EtSH adsorbed on Si(100)-(2×1), with one Cl on each dimer atom, coverage 0.85 per nm², intact by rev-vdW-DF2//r2SCAN+rVV10 (remark: not checked against measurements) => adsorption energy (negative if bound) -0.24 eV
acetylacetone (enol) adsorbed on α-cristobalite SiO2(101) with 4.9 single silanols per nm², coverage 0.61 per nm², intact by RPBE-D3//r2SCAN+rVV10 (remark: the same calculation in r2SCAN+rVV10 missed its lab check) => adsorption energy (negative if bound) -0.87 eV